Computed values

a 180° domain wall on the (010) plane of Pca2_1 ZrO₂ (with the tetragonal pattern kept and the polar layers in register, at +2% biaxial strain across the polar axis) was studied in DFT-r2SCAN (remark: not checked against measurements; the step's two ends differ), where its barrier to translate the whole wall by one step with each O remaining in its original cation tetrahedron equals 22.1 mJ/m².